Computed values

* oxygen vacancy (V_O) in the vicinity of the Si2N2O/Si(001) interface, 0.3 Å into the amorphous Si2N2O from interface 1, at a site bonded to 2 Si: DFT (r2SCAN) (remark: one site in one model; shallow levels aren't counted; includes a wider rearrangement of the stack) charge state stable for all Fermi levels in the Si band gap 0.00 e
* O vacancy near the interface of a nitrogen-treated SiO2 layer on Si(001), 4.0 Å into the amorphous SiO2 from interface 1, at a site bonded to 2 Si: HISS (remark: one site in one model; shallow levels aren't counted) charge state stable for all Fermi levels in the Si band gap 0.00 e
* Si dangling bond (backed by three Si) with added F near the interface of HfO2/SiO2 on Si(001) (model 2), 0.8 Å into the Si from interface 1, the upper (001) face of Si against SiO2: HISS (remark: one site in one model; shallow levels aren't counted; a lower structure may be missing) charge state stable for all Fermi levels in the Si band gap 0.00 e